First-principles data

PBEsol on HSE06 geometries predicts that Os at the Hf position in monoclinic HfO2 (charge 0, spin 1, about C1 symmetry, nucleus: O with 1 Os at 2.09 Å and 3 Hf at 2.16 to 2.29 Å, 2.09 Å from the atom with the most spin) has an isotropic ¹⁷O hyperfine coupling a of -5.32 MHz, an axial ¹⁷O hyperfine coupling b (A∥ = a + 2b) of 2.76 MHz, a quadrupole coupling eQVzz/h of ¹⁷O of -2.75 MHz and a net spin on the atom (in its Voronoi cell) of 0.071 electrons.